| Formula | Symmetry | Case | Theory | Mean H–Si distance over 2 neighbors of the defect H atom in a 64-site cell with one k-point [Å] |
|---|---|---|---|---|
| diamond cubic silicon | Fd-3m, cubic | Fe–H complex (Fe_i–H_i), Cs-symmetric defect, net charge +1 | PBEsol at r²SCAN's lattice | 1.686 |